Relaxed structures from a DFT study of these cases:
- a 2-atom Zn cluster on monolayer 1T-HfS2
- a single Zn adatom on monolayer 1T-HfS2
- a 3-atom Zn cluster on monolayer 1T-HfS2
- a 4-atom Zn cluster on monolayer 1T-HfS2
- a 5-atom Zn cluster on monolayer 1T-HfS2
- a 6-atom Zn cluster on monolayer 1T-HfS2

They can include metastable forms and reference structures, such as a clean host or a free molecule. Learned potentials proposed many of the starting structures, and made any amorphous part.

A slab (Hf16S32Zn), relaxed in r2SCAN+rVV10:
49
Lattice="14.534 0 0 7.267 12.5868 0 0 0 21.4" pbc="T T F"
S 3.634 2.098 2.004
S 7.269 2.097 2.004
S 10.902 2.098 2.003
S 14.535 2.097 2.003
S 5.449 5.242 1.997
S 9.088 5.242 1.998
S 12.717 5.246 2.003
S 16.352 5.245 2.003
S 7.268 8.391 1.991
S 10.906 8.391 1.996
S 14.535 8.391 2.003
S 18.164 8.392 1.997
S 9.086 11.543 1.997
S 12.719 11.539 2.003
S 16.351 11.539 2.004
S 19.983 11.542 1.998
Hf 3.634 0 3.439
Hf 7.268 -0.001 3.442
Hf 10.902 -0.001 3.44
Hf 1.816 3.147 3.441
Hf 5.45 3.147 3.439
Hf 9.083 3.146 3.439
Hf 12.716 3.146 3.439
Hf 3.635 6.294 3.437
Hf 7.267 6.293 3.426
Hf 10.9 6.294 3.439
Hf 14.533 6.293 3.44
Hf 5.45 9.44 3.427
Hf 9.084 9.439 3.425
Hf 12.717 9.44 3.438
Hf 16.35 9.44 3.438
Hf 7.268 12.585 3.438
S 1.815 1.047 4.876
S 5.448 1.05 4.877
S 9.084 1.049 4.877
S 12.717 1.048 4.876
S 3.634 4.197 4.875
S 7.266 4.2 4.873
S 10.9 4.196 4.876
S 14.533 4.195 4.877
S 5.455 7.345 4.869
S 9.077 7.346 4.87
S 12.715 7.342 4.876
S 16.351 7.342 4.875
S 7.267 10.481 4.869
S 10.895 10.486 4.872
S 14.533 10.487 4.877
S 18.171 10.486 4.873
Zn 7.271 8.391 7.557

A slab (Hf16S32Zn), relaxed in r2SCAN+rVV10:
49
Lattice="14.534 0 0 7.267 12.5868 0 0 0 21.4" pbc="T T F"
S 3.643 2.092 1.996
S 7.266 2.1 2.01
S 10.904 2.1 2.009
S 14.528 2.092 1.994
S 5.461 5.241 1.994
S 9.085 5.243 2.005
S 12.709 5.242 1.993
S 16.351 5.245 1.976
S 7.269 8.393 2.004
S 10.901 8.392 2.005
S 14.534 8.403 1.996
S 18.17 8.402 1.994
S 9.085 11.538 2.005
S 12.72 11.54 2.006
S 16.352 11.536 2.009
S 19.983 11.54 2.006
Hf 0 0 3.441
Hf 3.633 0 3.441
Hf 7.268 0.001 3.443
Hf 10.899 0.001 3.442
Hf 1.816 3.145 3.408
Hf 9.083 3.145 3.442
Hf 12.721 3.149 3.448
Hf 3.635 6.295 3.406
Hf 7.266 6.293 3.439
Hf 10.9 6.293 3.44
Hf 14.532 6.294 3.407
Hf 5.45 9.44 3.439
Hf 9.083 9.44 3.443
Hf 12.717 9.44 3.44
Hf 5.445 3.15 3.451
Hf 16.351 9.434 3.451
S 5.447 1.05 4.88
S 9.083 1.048 4.882
S 1.815 1.059 4.869
S 12.718 1.05 4.88
S 3.616 4.206 4.865
S 7.264 4.197 4.88
S 10.902 4.196 4.879
S 14.548 4.204 4.866
S 5.44 7.336 4.868
S 9.082 7.341 4.877
S 12.725 7.336 4.869
S 16.35 7.322 4.865
S 7.265 10.488 4.878
S 10.9 10.488 4.878
S 14.533 10.486 4.88
S 18.167 10.486 4.88
Zn 16.358 5.252 7.401

A slab (Hf16S32Zn), relaxed in PBEsol:
49
Lattice="14.3895 0 0 7.1948 12.4617 0 0 0 21.1873" pbc="T T F"
S 3.632 2.063 1.942
S 14.355 2.063 1.942
S 5.425 5.169 1.942
S 12.562 5.169 1.942
S 16.188 5.192 1.888
S 14.395 8.345 1.942
S 17.982 8.345 1.942
S 7.191 2.079 1.991
S 10.796 2.079 1.991
S 8.993 5.176 1.971
S 7.194 8.307 1.958
S 10.793 8.307 1.958
S 8.993 11.424 1.958
S 12.604 11.431 1.971
S 16.188 11.418 1.991
S 19.772 11.431 1.971
Hf 1.799 3.111 3.315
Hf 3.601 6.233 3.315
Hf 14.386 6.233 3.315
Hf 0.001 0.002 3.402
Hf 3.597 0.002 3.403
Hf 7.197 0.001 3.434
Hf 10.79 0.001 3.434
Hf 5.386 3.121 3.446
Hf 8.993 3.113 3.434
Hf 12.601 3.121 3.446
Hf 7.193 6.23 3.402
Hf 10.794 6.23 3.403
Hf 5.395 9.345 3.403
Hf 8.993 9.346 3.403
Hf 12.592 9.345 3.402
Hf 16.188 9.335 3.446
S 1.799 1.072 4.828
S 3.54 4.187 4.833
S 14.447 4.187 4.833
S 16.188 7.203 4.833
S 5.367 7.252 4.828
S 8.993 7.27 4.848
S 12.62 7.252 4.828
S 7.195 10.384 4.848
S 10.791 10.384 4.848
S 5.382 1.038 4.872
S 8.993 1.038 4.886
S 12.605 1.038 4.872
S 7.188 4.166 4.872
S 10.799 4.167 4.872
S 14.382 10.373 4.872
S 17.994 10.373 4.872
Zn 16.187 5.189 6.658

A slab (Hf16S32Zn), relaxed in rev-vdW-DF2:
49
Lattice="14.5171 0 0 7.2586 12.5722 0 0 0 21.3752" pbc="T T F"
S 3.641 2.088 1.976
S 7.257 2.096 1.993
S 10.89 2.097 1.993
S 14.506 2.089 1.976
S 5.456 5.233 1.976
S 9.074 5.236 1.99
S 12.691 5.232 1.976
S 16.332 5.239 1.956
S 7.26 8.383 1.987
S 10.887 8.383 1.988
S 14.517 8.395 1.976
S 18.147 8.395 1.976
S 9.074 11.523 1.988
S 12.705 11.526 1.99
S 16.332 11.523 1.993
S 19.96 11.526 1.99
Hf 0.001 0.001 3.436
Hf 3.628 0.001 3.436
Hf 7.259 0 3.441
Hf 10.886 0 3.44
Hf 1.814 3.141 3.399
Hf 5.439 3.146 3.447
Hf 9.073 3.142 3.44
Hf 12.707 3.146 3.447
Hf 3.631 6.287 3.4
Hf 7.257 6.286 3.436
Hf 10.889 6.286 3.436
Hf 14.515 6.287 3.399
Hf 5.444 9.428 3.436
Hf 9.073 9.429 3.439
Hf 12.703 9.428 3.436
Hf 16.331 9.423 3.447
S 5.44 1.048 4.891
S 9.073 1.048 4.892
S 12.705 1.048 4.89
S 1.814 1.061 4.878
S 3.61 4.201 4.872
S 7.256 4.193 4.89
S 10.889 4.193 4.89
S 14.536 4.202 4.872
S 5.432 7.327 4.878
S 9.073 7.332 4.887
S 12.714 7.327 4.878
S 16.332 7.312 4.872
S 7.257 10.477 4.887
S 10.889 10.477 4.887
S 14.516 10.474 4.891
S 18.147 10.473 4.89
Zn 16.337 5.243 7.508

A slab (Hf16S32Zn2), relaxed in r2SCAN+rVV10:
50
Lattice="14.534 0 0 7.267 12.5868 0 0 0 21.4" pbc="T T F"
S 10.869 8.383 1.911
S 12.707 11.582 1.922
S 3.641 2.113 2.037
S 7.26 2.132 1.98
S 10.909 2.103 1.997
S 14.553 2.097 2.025
S 9.051 5.239 1.982
S 12.75 5.24 2.005
S 16.354 5.249 2.038
S 7.252 8.376 2.019
S 14.602 8.354 1.988
S 18.172 8.387 2.027
S 9.091 11.545 2.012
S 16.38 11.527 1.98
S 20.002 11.528 2.019
S 5.447 5.245 2.052
Hf 12.712 9.444 3.262
Hf 3.639 0.007 3.438
Hf 7.268 0.008 3.353
Hf 9.084 3.14 3.428
Hf 12.718 3.148 3.44
Hf 10.885 6.286 3.354
Hf 9.071 9.428 3.404
Hf 18.164 12.585 3.424
Hf 14.533 0.002 3.464
Hf 5.452 3.141 3.485
Hf 16.349 3.154 3.483
Hf 7.261 6.287 3.476
Hf 14.534 6.3 3.484
Hf 18.157 6.294 3.485
Hf 16.345 9.442 3.458
Hf 19.971 9.437 3.468
S 12.659 7.403 4.838
S 10.942 10.44 4.838
S 14.47 10.51 4.831
S 1.83 1.033 4.899
S 5.479 1.006 4.88
S 9.066 1.037 4.851
S 12.707 1.049 4.881
S 3.634 4.192 4.925
S 7.285 4.184 4.901
S 10.894 4.219 4.853
S 14.518 4.194 4.906
S 5.454 7.345 4.917
S 9.124 7.342 4.87
S 16.334 7.361 4.917
S 7.289 10.476 4.884
S 18.158 10.503 4.892
Zn 11.69 8.548 6.917
Zn 13.159 10.544 6.998

A slab (Hf16S32Zn2, net moment 0.1 μB), relaxed in r2SCAN+rVV10:
50
Lattice="14.534 0 0 7.267 12.5868 0 0 0 21.4" pbc="T T F"
S 14.539 8.394 1.911
S 3.657 2.111 2.02
S 7.277 2.113 2.039
S 10.891 2.114 2.023
S 14.54 2.106 2.004
S 5.468 5.246 2.039
S 9.079 5.242 2.04
S 12.683 5.238 1.976
S 16.398 5.239 1.982
S 7.276 8.375 2.023
S 10.878 8.365 1.976
S 18.208 8.367 1.972
S 9.094 11.539 2.003
S 19.99 11.541 2.001
S 12.736 11.583 1.981
S 16.351 11.584 1.971
Hf 14.535 6.262 3.302
Hf 12.691 9.457 3.301
Hf 16.377 9.455 3.299
Hf 0 0 3.435
Hf 3.627 0.005 3.446
Hf 10.905 0 3.439
Hf 1.818 3.139 3.446
Hf 12.718 3.136 3.445
Hf 10.868 6.275 3.448
Hf 5.453 9.443 3.44
Hf 9.075 9.446 3.446
Hf 7.267 0.035 3.456
Hf 5.446 3.144 3.498
Hf 9.082 3.143 3.497
Hf 3.663 6.276 3.457
Hf 7.263 6.294 3.497
S 18.122 10.463 4.85
S 1.807 1.044 4.887
S 5.442 1.024 4.91
S 9.079 1.023 4.91
S 12.712 1.043 4.884
S 3.608 4.201 4.91
S 7.262 4.193 4.939
S 10.911 4.205 4.906
S 14.526 4.239 4.851
S 9.098 7.347 4.907
S 5.426 7.351 4.91
S 12.757 7.366 4.857
S 16.291 7.375 4.854
S 14.532 10.422 4.854
S 7.26 10.488 4.885
S 10.934 10.461 4.851
Zn 14.528 8.388 6.232
Zn 14.505 8.393 8.689

A slab (Hf16S32Zn2), relaxed in r2SCAN+rVV10:
50
Lattice="14.534 0 0 7.267 12.5868 0 0 0 21.4" pbc="T T F"
S 3.622 2.087 1.885
S 7.321 2.052 1.973
S 10.906 2.081 2.015
S 14.495 2.064 1.996
S 9.097 5.248 1.998
S 12.723 5.238 2.005
S 5.44 5.308 1.959
S 16.36 5.271 1.988
S 7.256 8.408 2.004
S 10.9 8.398 2.004
S 14.551 8.402 2.022
S 18.171 8.402 2.039
S 9.038 11.525 1.995
S 12.749 11.531 1.995
S 16.356 11.54 2.049
S 19.98 11.54 2.06
Hf 5.45 3.147 3.258
Hf 16.332 3.136 3.333
Hf 10.884 12.577 3.338
Hf 9.079 3.148 3.431
Hf 7.267 6.291 3.415
Hf 10.899 6.292 3.431
Hf 14.535 6.291 3.44
Hf 9.08 9.432 3.447
Hf 12.716 9.443 3.441
Hf 0.002 0.001 3.501
Hf 7.272 0.005 3.484
Hf 10.898 0.005 3.492
Hf 12.707 3.147 3.454
Hf 3.641 6.299 3.462
Hf 5.454 9.438 3.483
Hf 16.355 9.445 3.487
S 5.391 1.102 4.837
S 3.649 4.129 4.825
S 7.217 4.174 4.848
S 1.879 1.086 4.86
S 9.067 1.076 4.912
S 12.725 1.065 4.921
S 10.895 4.202 4.882
S 14.571 4.177 4.856
S 5.465 7.315 4.899
S 9.082 7.335 4.873
S 12.718 7.34 4.875
S 16.35 7.322 4.897
S 7.285 10.484 4.916
S 10.901 10.524 4.856
S 14.516 10.491 4.907
S 18.172 10.487 4.934
Zn 4.185 2.422 6.699
Zn 6.248 3.709 7.194

A slab (Hf16S32Zn2), relaxed in r2SCAN+rVV10:
50
Lattice="14.534 0 0 7.267 12.5868 0 0 0 21.4" pbc="T T F"
S 10.886 8.383 1.883
S 3.639 2.107 2.046
S 7.257 2.117 2.015
S 10.898 2.106 2.008
S 14.55 2.11 2.024
S 9.035 5.229 1.998
S 12.746 5.237 1.989
S 16.365 5.242 2.045
S 7.229 8.357 1.995
S 14.584 8.353 1.959
S 18.176 8.375 2.012
S 16.363 11.543 1.996
S 19.987 11.533 2.006
S 9.093 11.569 1.988
S 12.706 11.603 1.962
S 5.454 5.242 2.063
Hf 10.883 6.283 3.334
Hf 9.066 9.432 3.328
Hf 12.719 9.44 3.256
Hf 0.001 -0.001 3.44
Hf 10.897 0 3.432
Hf 12.716 3.149 3.445
Hf 16.346 9.441 3.42
Hf 14.533 12.581 3.419
Hf 3.64 0.003 3.472
Hf 1.823 3.149 3.489
Hf 5.453 3.142 3.493
Hf 9.081 3.138 3.455
Hf 3.634 6.296 3.488
Hf 7.27 6.295 3.505
Hf 14.542 6.296 3.468
Hf 19.974 9.442 3.45
S 12.666 7.39 4.825
S 10.916 10.417 4.826
S 14.483 10.46 4.846
S 1.814 1.029 4.902
S 5.463 1.017 4.906
S 9.08 1.037 4.879
S 12.718 1.049 4.877
S 3.634 4.197 4.933
S 7.284 4.192 4.922
S 10.903 4.238 4.859
S 14.518 4.206 4.903
S 5.455 7.361 4.921
S 9.151 7.382 4.863
S 16.331 7.366 4.903
S 7.303 10.471 4.855
S 18.156 10.492 4.877
Zn 11.392 8.686 6.691
Zn 13.559 9.826 7.2

A slab (Hf16S32Zn2, net moment 0.9 μB), relaxed in r2SCAN+rVV10:
50
Lattice="14.534 0 0 7.267 12.5868 0 0 0 21.4" pbc="T T F"
S 12.718 5.244 1.922
S 3.645 2.088 2.036
S 7.254 2.09 2.036
S 10.861 2.084 1.975
S 14.572 2.084 1.975
S 5.449 5.223 2.023
S 9.052 5.216 1.973
S 16.381 5.217 1.974
S 7.267 8.39 2
S 10.909 8.432 1.974
S 14.525 8.431 1.975
S 18.165 8.39 2.001
S 9.101 11.549 2.025
S 16.332 11.548 2.024
S 19.983 11.54 2.002
S 12.716 11.552 2.036
Hf 12.717 3.113 3.306
Hf 10.871 6.309 3.302
Hf 14.563 6.309 3.306
Hf 1.85 3.127 3.448
Hf 9.049 3.126 3.448
Hf 3.64 6.297 3.442
Hf 7.259 6.298 3.442
Hf 5.45 9.44 3.437
Hf 9.076 9.444 3.442
Hf 16.357 9.443 3.442
Hf 12.717 9.479 3.449
Hf 7.267 12.579 3.443
Hf 18.167 12.578 3.444
Hf 5.449 3.15 3.498
Hf 10.897 12.585 3.502
Hf 14.536 12.584 3.499
S 9.122 7.322 4.849
S 1.799 1.061 4.911
S 5.452 1.05 4.936
S 9.103 1.061 4.91
S 12.719 1.092 4.852
S 3.617 4.207 4.909
S 7.286 4.207 4.908
S 10.95 4.226 4.857
S 14.489 4.224 4.858
S 5.452 7.344 4.887
S 12.717 7.287 4.86
S 16.316 7.322 4.851
S 7.267 10.489 4.888
S 10.902 10.467 4.91
S 14.535 10.469 4.91
S 18.171 10.489 4.888
Zn 12.715 5.25 6.192
Zn 12.764 5.122 8.635

A slab (Hf16S32Zn2, net moment 0.9 μB), relaxed in r2SCAN+rVV10:
50
Lattice="14.534 0 0 7.267 12.5868 0 0 0 21.4" pbc="T T F"
S 14.534 8.391 1.915
S 3.651 2.107 2.025
S 7.267 2.11 2.036
S 10.883 2.107 2.026
S 14.534 2.101 2.002
S 5.461 5.239 2.037
S 9.071 5.237 2.037
S 12.679 5.23 1.974
S 16.391 5.232 1.976
S 7.266 8.372 2.025
S 10.869 8.365 1.974
S 18.198 8.362 1.974
S 9.086 11.537 2.002
S 19.981 11.536 2.001
S 12.726 11.58 1.976
S 16.34 11.578 1.974
Hf 14.533 6.261 3.302
Hf 12.689 9.456 3.302
Hf 16.377 9.455 3.303
Hf -0.001 0 3.436
Hf 3.626 0.004 3.445
Hf 10.906 0.001 3.442
Hf 1.817 3.139 3.445
Hf 12.717 3.138 3.445
Hf 10.868 6.275 3.449
Hf 5.454 9.443 3.442
Hf 9.075 9.445 3.445
Hf 7.268 0.037 3.453
Hf 5.448 3.145 3.497
Hf 9.085 3.144 3.497
Hf 3.665 6.275 3.453
Hf 7.266 6.296 3.497
S 14.536 4.241 4.849
S 10.94 10.468 4.85
S 18.129 10.467 4.85
S 1.815 1.048 4.889
S 5.451 1.03 4.91
S 9.085 1.029 4.911
S 12.719 1.047 4.886
S 3.618 4.205 4.911
S 7.267 4.196 4.935
S 10.918 4.207 4.909
S 5.433 7.353 4.911
S 9.103 7.352 4.909
S 12.768 7.372 4.857
S 16.302 7.372 4.858
S 14.536 10.432 4.858
S 7.267 10.492 4.887
Zn 14.534 8.391 6.217
Zn 14.515 8.394 8.668

A slab (Hf16S32Zn2), relaxed in PBEsol:
50
Lattice="14.3895 0 0 7.1948 12.4617 0 0 0 21.1873" pbc="T T F"
S 10.763 8.292 1.814
S 14.405 2.085 1.946
S 12.62 5.164 1.883
S 14.462 8.299 1.901
S 8.983 11.463 1.885
S 12.619 11.491 1.9
S 3.629 2.132 1.958
S 7.185 2.086 2.012
S 10.763 2.063 1.98
S 5.419 5.205 2.048
S 8.914 5.178 1.984
S 16.253 5.192 1.958
S 7.143 8.246 1.985
S 17.99 8.294 2.013
S 16.173 11.414 2.022
S 19.76 11.404 1.981
Hf 10.797 6.194 3.241
Hf 8.965 9.37 3.243
Hf 12.597 9.351 3.168
Hf 3.598 0.055 3.338
Hf 14.438 6.204 3.338
Hf 14.378 0.007 3.382
Hf 1.804 3.119 3.425
Hf 12.591 3.102 3.381
Hf 17.971 12.453 3.44
Hf 7.186 0.02 3.453
Hf 5.402 3.122 3.493
Hf 8.993 3.106 3.453
Hf 3.606 6.233 3.493
Hf 7.168 6.216 3.521
Hf 16.201 9.328 3.454
Hf 19.777 9.351 3.455
S 12.578 7.273 4.728
S 10.789 10.371 4.729
S 1.807 1.019 4.831
S 10.819 4.208 4.82
S 14.377 4.172 4.83
S 7.255 10.381 4.821
S 5.357 1.004 4.888
S 8.986 1.031 4.908
S 12.605 1.048 4.854
S 3.577 4.142 4.921
S 7.214 4.148 4.945
S 5.401 7.288 4.946
S 9.121 7.342 4.892
S 16.138 7.253 4.889
S 14.275 10.318 4.885
S 17.976 10.382 4.909
Zn 10.902 8.366 6.145
Zn 12.909 9.529 6.829

A slab (Hf16S32Zn2), relaxed in rev-vdW-DF2:
50
Lattice="14.5171 0 0 7.2586 12.5722 0 0 0 21.3752" pbc="T T F"
S 14.559 8.349 1.946
S 10.877 8.375 1.892
S 12.697 11.58 1.948
S 3.63 2.1 2.021
S 7.252 2.105 1.997
S 10.887 2.1 1.991
S 14.53 2.104 2.005
S 5.446 5.243 2.034
S 9.04 5.227 1.98
S 12.726 5.229 1.972
S 16.34 5.238 2.022
S 7.228 8.357 1.979
S 18.159 8.364 1.994
S 16.343 11.536 1.978
S 19.965 11.521 1.991
S 9.074 11.552 1.972
Hf 10.879 6.279 3.349
Hf 9.061 9.424 3.348
Hf 12.701 9.428 3.294
Hf 9.071 3.137 3.445
Hf 12.7 3.145 3.438
Hf 16.327 9.428 3.414
Hf 19.956 9.432 3.448
Hf 7.258 12.57 3.439
Hf 14.513 12.565 3.427
Hf 18.145 12.57 3.431
Hf 1.818 3.144 3.474
Hf 5.446 3.143 3.47
Hf 3.629 6.289 3.477
Hf 7.265 6.29 3.492
Hf 14.518 6.29 3.46
Hf 10.891 12.569 3.462
S 12.662 7.38 4.842
S 10.902 10.416 4.842
S 1.816 1.031 4.907
S 5.453 1.027 4.906
S 9.068 1.041 4.887
S 12.7 1.048 4.887
S 3.632 4.189 4.928
S 7.271 4.187 4.918
S 10.888 4.223 4.87
S 14.503 4.2 4.905
S 5.45 7.347 4.921
S 9.122 7.364 4.87
S 16.317 7.358 4.906
S 14.479 10.446 4.852
S 7.288 10.461 4.871
S 18.135 10.476 4.885
Zn 11.293 8.622 6.943
Zn 13.513 9.939 7.487

A slab (Hf16S32Zn2, net moment 0.9 μB), relaxed in PBEsol:
50
Lattice="14.3895 0 0 7.1948 12.4617 0 0 0 21.1873" pbc="T T F"
S 10.748 2.066 1.933
S 14.434 2.066 1.934
S 8.961 5.159 1.932
S 12.591 5.191 1.89
S 16.221 5.159 1.933
S 10.803 8.352 1.93
S 14.378 8.351 1.93
S 3.617 2.066 1.989
S 7.175 2.066 1.988
S 5.396 5.167 1.978
S 7.198 8.305 1.955
S 17.984 8.305 1.955
S 9.015 11.436 1.977
S 12.591 11.448 1.986
S 16.167 11.436 1.977
S 19.786 11.427 1.955
Hf 12.591 3.072 3.269
Hf 10.755 6.253 3.266
Hf 14.427 6.253 3.266
Hf 1.849 3.086 3.412
Hf 8.943 3.086 3.411
Hf 3.607 6.234 3.406
Hf 7.185 6.234 3.406
Hf 5.396 9.346 3.396
Hf 8.985 9.353 3.405
Hf 12.591 9.405 3.406
Hf 16.196 9.353 3.405
Hf 7.196 12.451 3.407
Hf 17.985 12.451 3.406
Hf 3.596 -0.001 3.471
Hf 7.197 -0.001 3.471
Hf 5.396 3.117 3.473
S 12.591 1.081 4.828
S 10.819 4.17 4.844
S 14.362 4.17 4.845
S 9.032 7.248 4.826
S 12.591 7.241 4.839
S 16.15 7.248 4.826
S 1.779 1.048 4.887
S 5.396 1.038 4.92
S 9.013 1.048 4.886
S 3.579 4.167 4.888
S 7.213 4.167 4.887
S 5.396 7.273 4.86
S 7.192 10.382 4.86
S 10.791 10.362 4.884
S 14.39 10.362 4.884
S 17.989 10.382 4.86
Zn 12.59 5.196 5.956
Zn 12.576 5.255 8.404

A slab (Hf16S32Zn2, net moment 0.8 μB), relaxed in rev-vdW-DF2:
50
Lattice="14.5171 0 0 7.2586 12.5722 0 0 0 21.3752" pbc="T T F"
S 12.702 5.239 1.885
S 3.643 2.088 2.025
S 7.244 2.087 2.025
S 10.837 2.078 1.956
S 14.568 2.078 1.957
S 5.444 5.214 2.01
S 9.033 5.204 1.957
S 16.372 5.203 1.957
S 7.261 8.38 1.985
S 10.898 8.434 1.957
S 14.507 8.434 1.957
S 18.144 8.38 1.985
S 9.095 11.536 2.01
S 12.703 11.541 2.025
S 16.31 11.537 2.01
S 19.961 11.527 1.985
Hf 12.703 3.11 3.279
Hf 10.859 6.303 3.28
Hf 14.546 6.303 3.28
Hf 3.636 6.29 3.44
Hf 7.252 6.29 3.44
Hf 5.444 9.429 3.432
Hf 9.067 9.433 3.44
Hf 16.338 9.433 3.439
Hf 7.258 12.565 3.439
Hf 18.147 12.565 3.439
Hf 3.628 0 3.501
Hf 7.26 0 3.502
Hf 1.85 3.123 3.46
Hf 5.444 3.144 3.502
Hf 9.038 3.123 3.459
Hf 12.703 9.47 3.459
S 1.793 1.055 4.925
S 9.095 1.055 4.925
S 12.703 1.099 4.854
S 3.612 4.205 4.925
S 7.276 4.205 4.926
S 10.942 4.222 4.852
S 14.462 4.222 4.853
S 5.444 7.337 4.896
S 9.117 7.308 4.855
S 12.702 7.272 4.852
S 16.287 7.308 4.855
S 7.256 10.476 4.896
S 10.884 10.455 4.925
S 14.521 10.454 4.925
S 18.149 10.476 4.896
S 5.444 1.048 4.955
Zn 12.704 5.237 6.234
Zn 12.668 5.307 8.744

A slab (Hf16S32Zn3), relaxed in r2SCAN+rVV10:
51
Lattice="14.534 0 0 7.267 12.5868 0 0 0 21.4" pbc="T T F"
S 10.869 8.393 1.933
S 14.577 8.386 1.936
S 3.642 2.107 2.036
S 7.264 2.104 2.017
S 10.897 2.104 2.017
S 14.548 2.102 2.028
S 5.449 5.24 2.039
S 9.048 5.227 1.991
S 12.725 5.225 1.976
S 16.378 5.238 2.002
S 7.263 8.383 2.02
S 18.195 8.38 1.994
S 9.089 11.546 2.022
S 20 11.54 2.02
S 12.724 11.589 1.977
S 16.363 11.565 1.99
Hf 10.876 6.277 3.35
Hf 12.702 9.439 3.289
Hf 7.266 0.003 3.446
Hf 14.536 6.294 3.382
Hf 9.079 9.44 3.442
Hf 16.352 9.441 3.386
Hf 18.165 12.581 3.436
Hf 0.007 0.005 3.464
Hf 5.445 3.142 3.48
Hf 9.073 3.137 3.459
Hf 12.716 3.142 3.453
Hf 1.821 3.152 3.475
Hf 7.255 6.291 3.469
Hf 18.158 6.296 3.469
Hf 19.978 9.439 3.45
Hf 10.905 12.581 3.463
S 12.693 7.369 4.8
S 14.516 10.444 4.841
S 1.824 1.047 4.906
S 5.456 1.031 4.907
S 9.082 1.04 4.892
S 12.714 1.054 4.891
S 3.629 4.2 4.919
S 7.274 4.196 4.912
S 10.901 4.23 4.865
S 14.522 4.228 4.882
S 5.446 7.347 4.904
S 9.121 7.331 4.869
S 16.313 7.362 4.867
S 10.94 10.448 4.852
S 7.279 10.482 4.891
S 18.152 10.485 4.873
Zn 13.599 9.642 7.16
Zn 11.928 7.827 7.331
Zn 14.367 6.85 7.543

A slab (Hf16S32Zn3, net moment 0.1 μB), relaxed in r2SCAN+rVV10:
51
Lattice="14.534 0 0 7.267 12.5868 0 0 0 21.4" pbc="T T F"
S 10.906 8.395 1.91
S 3.643 2.117 2.04
S 7.258 2.115 2.024
S 10.908 2.107 2.004
S 14.56 2.112 2.024
S 5.444 5.24 2.038
S 9.049 5.238 1.975
S 12.765 5.237 1.979
S 16.372 5.244 2.039
S 7.243 8.364 1.975
S 14.578 8.37 1.97
S 18.177 8.374 2.024
S 16.357 11.541 2.002
S 19.996 11.539 2.004
S 9.102 11.583 1.979
S 12.72 11.586 1.971
Hf 10.901 6.262 3.298
Hf 9.055 9.457 3.299
Hf 12.745 9.456 3.297
Hf 7.272 0.002 3.44
Hf 10.901 0 3.434
Hf 14.527 0.005 3.448
Hf 9.085 3.138 3.445
Hf 12.718 3.138 3.448
Hf 7.231 6.273 3.446
Hf 16.355 9.443 3.44
Hf 19.976 9.445 3.445
Hf 3.632 0.035 3.451
Hf 5.449 3.143 3.499
Hf 16.347 3.145 3.503
Hf 14.564 6.275 3.451
Hf 18.163 6.294 3.498
S 14.488 10.463 4.85
S 1.81 1.022 4.911
S 5.443 1.022 4.91
S 9.079 1.043 4.886
S 12.707 1.043 4.889
S 3.629 4.193 4.944
S 7.278 4.205 4.91
S 10.891 4.24 4.854
S 14.507 4.204 4.911
S 5.463 7.346 4.909
S 16.324 7.348 4.91
S 9.122 7.365 4.856
S 12.658 7.373 4.851
S 10.897 10.422 4.851
S 7.3 10.459 4.854
S 18.161 10.488 4.886
Zn 10.892 8.387 6.227
Zn 10.911 8.376 8.624
Zn 10.978 8.371 11.164

A slab (Hf16S32Zn3), relaxed in r2SCAN+rVV10:
51
Lattice="14.534 0 0 7.267 12.5868 0 0 0 21.4" pbc="T T F"
S 9.146 11.575 1.85
S 14.536 2.169 1.937
S 7.239 8.337 1.922
S 10.964 8.358 1.933
S 19.925 11.542 1.924
S 3.641 2.112 2.027
S 5.431 5.228 2.038
S 12.749 5.262 2.009
S 16.351 5.265 2.031
S 14.553 8.38 2.029
S 18.121 8.364 2.002
S 12.733 11.539 2.026
S 16.329 11.531 2.037
S 7.267 2.099 2.065
S 10.908 2.099 2.054
S 9.088 5.252 2.054
Hf 0.011 0.009 3.184
Hf 9.097 9.445 3.177
Hf 3.657 0.014 3.42
Hf 12.73 3.193 3.442
Hf 16.345 3.176 3.446
Hf 7.223 6.27 3.443
Hf 10.948 6.282 3.44
Hf 12.743 9.419 3.441
Hf 19.951 9.421 3.356
Hf 18.127 12.562 3.443
Hf 5.444 3.14 3.501
Hf 9.091 3.151 3.496
Hf 14.545 6.299 3.503
Hf 18.154 6.288 3.492
Hf 16.341 9.432 3.491
Hf 14.526 12.585 3.499
S 7.295 10.503 4.714
S 1.744 1.005 4.846
S 10.827 10.445 4.841
S 5.413 1.027 4.93
S 9.102 1.038 4.927
S 12.783 1.02 4.875
S 3.613 4.187 4.93
S 7.266 4.218 4.928
S 10.923 4.211 4.914
S 14.533 4.178 4.926
S 16.355 7.345 4.947
S 5.466 7.384 4.883
S 9.093 7.415 4.872
S 12.701 7.352 4.924
S 14.516 10.475 4.928
S 18.211 10.482 4.883
Zn 14.379 0.273 6.473
Zn 9.259 9.18 6.456
Zn 8.129 10.981 7.467

A slab (Hf16S32Zn3, net moment 1 μB), relaxed in r2SCAN+rVV10:
51
Lattice="14.534 0 0 7.267 12.5868 0 0 0 21.4" pbc="T T F"
S 18.168 8.391 1.922
S 3.633 2.099 2.004
S 7.284 2.108 2.025
S 10.9 2.114 2.033
S 14.517 2.109 2.023
S 5.488 5.231 1.974
S 9.097 5.236 2.033
S 12.704 5.237 2.033
S 16.312 5.231 1.975
S 7.299 8.364 1.973
S 10.902 8.371 2.023
S 14.503 8.364 1.975
S 9.083 11.538 2.003
S 12.718 11.537 2.003
S 16.358 11.578 1.974
S 19.977 11.579 1.973
Hf 3.634 6.259 3.305
Hf 5.479 9.457 3.303
Hf 16.321 9.457 3.305
Hf 0.006 0.003 3.441
Hf 3.634 0 3.44
Hf 7.26 0.004 3.444
Hf 10.9 0.041 3.446
Hf 1.816 3.137 3.444
Hf 5.45 3.139 3.444
Hf 7.302 6.272 3.445
Hf 14.497 6.272 3.445
Hf 9.09 9.443 3.441
Hf 12.709 9.444 3.444
Hf 9.081 3.145 3.499
Hf 12.719 3.144 3.497
Hf 10.899 6.296 3.497
S 1.818 1.049 4.89
S 5.45 1.049 4.891
S 9.085 1.027 4.911
S 12.716 1.028 4.909
S 3.633 4.239 4.854
S 7.249 4.207 4.911
S 10.901 4.196 4.936
S 14.551 4.207 4.91
S 5.406 7.37 4.857
S 9.065 7.352 4.909
S 12.736 7.352 4.91
S 16.396 7.369 4.857
S 18.169 10.436 4.857
S 7.231 10.468 4.851
S 10.901 10.49 4.89
S 14.572 10.467 4.854
Zn 18.171 8.393 6.179
Zn 18.159 8.384 8.571
Zn 18.142 8.376 11.13
